(100)-oriented C1 Ge3 surface in Imm2, No. 44, 9.3 Å film / r2SCAN meta-GGA / surface energy: 0.00 J/m²